DFT results

| Crystal | Symmetry | Method | Result | measured |
|---|---|---|---|---|
| CrN3Sr2 | P-1 | PBE | calculated least direct gap 0.79 eV | - |
| ScU3O6(OH)6 | R-3 | r2SCAN+U | calculated least direct gap 2.46 eV | - |
| AgF6Ra | P-1 | r2SCAN | calculated least direct gap 0.79 eV | - |
| potassium pyrosulfate | C2 | HSE06 | calculated least direct gap 7.40 eV | - |
| F4HSc | C2/m | HSE06 | calculated least direct gap 9.27 eV | - |
| CH3NH3Br2 | P-1 | r2SCAN+D4 | calculated least direct gap 2.41 eV | - |
| Cu2MnI4 | I-42m | r2SCAN+U+rVV10 | calculated least direct gap 2.29 eV | - |
| YSc2Te2Br5 | P-1 | HSE06 | calculated least direct gap 1.40 eV | - |
| LiRb3S2 | Ibam | HSE06 | calculated least direct gap 3.00 eV | - |
| AuBr8Te | P-1 | HSE06 | calculated least direct gap 1.92 eV | - |
| Cs2PbI2Cl2 | I4/mmm | HSE06 | calculated least direct gap 3.10 eV | optical gap = 3.01 eV (diffuse reflectance) |
| CaCuLaSSe2 | Cmcm | HSE06 | calculated least direct gap 1.90 eV | - |
| BrCl2Hf | Amm2 | HSE06 | calculated least direct gap 0.79 eV | - |
| Fe2H4O9Si2 | P1 | r2SCAN+U+rVV10 | calculated least direct gap 2.81 eV | - |
| Lu3O7Ta | P-1 | r2SCANh | calculated least direct gap 4.81 eV; density 9.76 g/cm³; energy above competing phases 6 meV/atom | - |
| CuNaS2Zn | P3m1 | HSEsol | calculated least direct gap 1.39 eV; density 4.03 g/cm³; energy above competing phases 9 meV/atom | - |